DFT results

formula	space group	case	theory	workfunction [eV]	experiment
MgTaIr$_{2}$(112) surface	I4/mmm, No. 139	-	r2SCAN	4.42	-
Ti$_{4}$VGa$_{3}$(100) surface	I4/mmm, No. 139	-	r2SCAN	4.58	-
LaIn3	Pm-3m	(111) surface	r2SCAN	3.62	-
CrCoGa$_{2}$(111) surface	Fm$\bar{3}$m, No. 225	-	r2SCAN	4.14	-
Nb$_{2}$Mn$_{3}$Al(21$\bar{3}$0) surface	P6$_{3}$/mmc, No. 194	-	r2SCAN	4.00	-
TiIrGe(101) surface	Pnma, No. 62	-	r2SCAN	4.25	-
Ta$_{2}$PtBe$_{2}$(310) surface	P4/mbm, No. 127	-	r2SCAN	4.59	-
fcc iron(331) surface	Fm$\bar{3}$m, No. 225	-	r2SCAN	4.09	Fe (γ, Fm-3m): work function = 4.31 eV (thermionic)